Simulation summary

rev-vdW-DF2 gives SiHCl₃ adsorbed on the mixed nickel/silicon-terminated (111) face of NiSi already covered with 1.7 CH₂CHCH₂ species per square nanometer (A = 1.16 nm²) a longest Cl-Si bond length within the adsorbate of 2.05 Å and a Si-H bond length within the adsorbate of 1.48 Å. rev-vdW-DF2 gives SiHCl3 adsorbed on Si-terminated IrSi(011) (axes b < a < c) precovered with 3.8 PF3 per nm² (A = 1.57 nm²) a longest Cl-Si bond length within the adsorbate of 2.05 Å and a Si-H bond length within the adsorbate of 1.48 Å.